Simulation summary

Formula & Space group & Case & Functional & Remark & Result & lab value \\
\hline
tetragonal Ga4InAs5(100) slab & I-4 & 13.7-Å-thick slab & HSE & - & calculated minimum vertical band gap 1.386 eV & Ga0.8In0.2As (alloy, F-43m): band gap 1.13 eV (film, 300 K, direct, epitaxial single crystal on (100) GaAs, n = 1e17 to 1e18 cm-3, electroreflectance) \\
LiZrNbCu & Pmm2 & - & GGA-PBE & - & lowest zone-center optical phonon frequency (negative if imaginary) 54.30 cm^-1 & - \\
rhombohedral Be4CdS3Se2(11-20) slab & R3m & 5.4-Å-thick slab & GGA-PBEsol & - & specific surface energy 0.49 J/m^2 & - \\
BaHCl & P4/nmm & (100) surface, 8.8 Å film & HSE & - & electron affinity χ 1.03 eV & - \\
tetragonal Sn2Co2Th & P4/nmm & - & SevenNet-l3i5 (machine-learned potential) & - & mean atomic volume 19.8 Å³ per atom & - \\
orthorhombic Mg4AsBrCl4 & Amm2 & - & LDA & - & E_f -1.55 eV/atom & - \\
CoMg2Zn2O5 & Imm2 & - & GGA-PBE & - & mean atomic volume 9.8 Å³ per atom & - \\
CdSe & P63/mmc & (11-20) surface, 6.1 Å film & GGA-PBE & - & mean nearest-neighbour distance 2.563 Å; height difference between the highest and lowest nuclei in the film 4.839 Å; separation of the closest pair of atoms 2.551 Å & - \\
SnGe3 & R3m & - & GGA-PBE & - & average DOS within approximately ±0.4 eV of the Fermi level 0.078 states/eV per atom & - \\
trigonal AlGaNP & P3m1 & Si on the Ga site (next to 4 N), on 1 of 8 sublattice sites & GGA-PBEsol & - & lattice constant a 3.639 Å; unit-cell edge length c 11.37 Å; average of the 4 shortest interatomic distances from the doping site 1.768 Å; relative change in mean atomic volume 5.021 % & - \\
trigonal Sn2CuCo(10-10) slab & P-3m1 & 6.9-Å-thick slab & r²SCAN & - & electron work function 4.36 eV & - \\
orthorhombic PbO & Pmn21 & two-dimensional crystal, 1 monolayer & PBE+D3(BJ) & - & electron effective mass m* 0.33 m_e & - \\
monoclinic Sn2Ge2SeTe3 & Pm & - & r2SCAN+rVV10 & - & calculated largest energy gap near the Fermi level 0.501 eV; calculated energy separation between the highest filled and lowest empty states 0.501 eV & - \\
rhombohedral ScY3O6 & R3 & - & r²SCAN & doubtful: it includes the strain energy of another functional's geometry & E_f -3.87 eV/atom & - \\
NaMgBO3 & C2/c & neutral Mg-on-Na antisite, 36-atom cell & r²SCAN & - & average displacement of first-nearest-neighbor atoms away from the defect site -0.064 Å; maximum host-atom displacement 0.181 Å & - \\
GaAlPSb & R3m & (11-20) surface, 8.2 Å film & revPBE & - & electron affinity χ 4.02 eV & - \\